Simulation summary

Within rev-vdW-DF2, Ti(CH3CH(CH2)CH3)Br3* → TiBr3* + CH3CH(CH2)CH3* on the Al-terminated Al3Ti(110) surface is found to have a dTS(Ti-C), breaking bond of 3.10 angstrom, a magnitude of the TS imaginary frequency with the slab atoms held fixed of 48 1/cm, a net QTAIM charge on the adsorbate in the transition state of -1.63 e and a ZPVE correction to the forward barrier height of -0.01 eV.

Within rev-vdW-DF2, the reaction Ti(CH3)(NH2)Cl3* → Ti(NH2)Cl3* + CH3* on N/Ti-terminated TiN(100) is found to have a dTS(Ti-C), breaking bond of 3.62 angstrom, a magnitude of the TS imaginary frequency with the slab atoms held fixed of 53 1/cm, a net QTAIM charge on the adsorbate in the transition state of -1.11 e and a ZPVE correction to the forward barrier height of 0.00 eV.

Within rev-vdW-DF2, the breakup of surface-bound Ti(CH3CH(CH2)CH3)F3 into TiF3 and CH3CH(CH2)CH3 adsorbates on aluminum-terminated gamma-TiAl(110) is found to have a dTS(Ti-C), breaking bond of 3.69 angstrom, a magnitude of the TS imaginary frequency with the slab atoms held fixed of 112 1/cm, a net QTAIM charge on the adsorbate in the transition state of -2.29 e and a ZPVE correction to the forward barrier height of -0.08 eV.